1. ordered W0.25Mo0.75O3 [Amm2, orthorhombic], atomically thin sheet, layer number N = 1: rev-vdW-DF2 (remark: doubtful) electron affinity 8.19 eV
2. wurtzite indium antimonide(10-10) surface, t_film = 11.9 Å: PBEsol electron affinity 3.99 eV [measured: InSb (cubic, F-43m): electron affinity = 4.59 eV]
3. ordered In0.5Ga0.5Se [P3m1, trigonal], atomically thin sheet, layer number N = 1: PBE+D3(BJ) (remark: doubtful) electron affinity 4.24 eV
4. Mg2ZnO3(010) surface [Immm, orthorhombic], t_film = 6.4 Å: PBE electron affinity 2.72 eV
5. hexagonal sodium antimonide(0001) surface, t_film = 4.8 Å: HSE06@PBE electron affinity 2.00 eV [measured: Na3Sb (hexagonal, P63/mmc): electron affinity = 2.5 eV (n-type)]
6. In2Ga3As5 [C2], (100) surface, 18.5 Å film: PBE0@PBE electron affinity 3.40 eV
7. GaBP2(11-20) surface [R3m, rhombohedral], t_film = 7.1 Å: HSE06@PBE electron affinity 4.27 eV
8. Li2AgSb [Cmcm], (100) surface, 12.1 Å film: SCAN electron affinity 2.90 eV
9. CdHg2S3(11-20) surface [P3m1, trigonal], t_film = 4.2 Å: LDA electron affinity 4.31 eV
10. ordered In0.5Al0.5N(11-20) surface [R3m, rhombohedral], t_film = 10.0 Å: HSE06@PBE electron affinity 4.17 eV
11. KO4I(001) surface [I41/a, tetragonal], t_film = 9.7 Å: LDA electron affinity 5.25 eV
12. 3C-aluminum nitride(110) surface, t_film = 9.3 Å: PBEsol electron affinity 3.14 eV [measured: AlN (phase not stated): electron affinity = 1.9 eV (clean surface, approximate)]